DFT (r2SCAN) gives BaMg2Al2N4 (barium magnesium aluminum nitride) (space group Cm) a bulk elastic modulus of 137 GPa.
DFT (r2SCAN) gives TiCuGe2 (space group P4/nmm) a bulk elastic modulus of 127 GPa.
DFT (r2SCAN) predicts that Y3AuGe3 (yttrium gold germanide) (space group C2/m) has a bulk elastic modulus of 91 GPa.
DFT (r2SCAN) predicts that ordered AgGa0.75Al0.25 (space group C2/m) has a bulk elastic modulus of 87 GPa.
DFT (r2SCAN) gives CaZn2(AsO4)2 (space group P-1) a bulk elastic modulus of 59 GPa.
DFT (r2SCAN) gives intermetallic La3Fe2Ga9 (space group Immm) a bulk elastic modulus of 75 GPa.
DFT (r2SCAN) predicts that RhPt2Bi4 (space group C2/m) has a bulk elastic modulus of 88 GPa.
DFT (r2SCAN) gives intermetallic Y4Ag2ZnAl (space group R-3m) a bulk elastic modulus of 69 GPa.
DFT (r2SCAN) gives Ca5Al2 (space group Ibam) a bulk elastic modulus of 29 GPa.
DFT (r2SCAN) predicts that HfZrS (hafnium zirconium sulfide) (space group P3m1) has a bulk elastic modulus of 133 GPa.
DFT (r2SCAN) predicts that Nb14VGa (space group P4/mmm) has a bulk elastic modulus of 166 GPa.
r²SCAN+U predicts that Rb2NaMn3F12 (rubidium sodium manganese fluoride) (space group P-1) has a bulk elastic modulus of 35 GPa.
r²SCAN+U gives YVF6 (space group Fm-3m) a bulk elastic modulus of 93 GPa.
DFT (r2SCAN) gives Ta3Al2N (space group P4132) a bulk elastic modulus of 227 GPa.
DFT (r2SCAN) predicts that Cu4AuSn (space group F-43m) has a bulk elastic modulus of 132 GPa.
r²SCAN+U gives BaCaNiF6 (barium calcium nickel fluoride) (space group P-31c) a bulk elastic modulus of 61 GPa.
DFT (r2SCAN) predicts that intermetallic V3Mo2Au (space group P4/mmm) has a bulk elastic modulus of 197 GPa.
r²SCAN+rVV10 predicts that NpH3CPO5 (space group P-1) has a bulk elastic modulus of 27 GPa.
r²SCAN+rVV10 predicts that ordered Sr2.5Ca0.5As2 (space group Immm) has a bulk elastic modulus of 36 GPa.
DFT (r2SCAN) gives Cu2MgSiSeS3 (space group Cm) a bulk elastic modulus of 77 GPa.
DFT (r2SCAN) gives FeRh2Ir (space group I4/mmm) a bulk elastic modulus of 267 GPa.
DFT (r2SCAN) gives intermetallic YRhAl4 (space group Cmcm) a bulk elastic modulus of 100 GPa.
r²SCAN+rVV10 gives C24H24N4O4Si (space group P-1) a bulk elastic modulus of 13 GPa.
DFT (r2SCAN) predicts that intermetallic MgRh2Sn (space group Fm-3m) has a bulk elastic modulus of 166 GPa.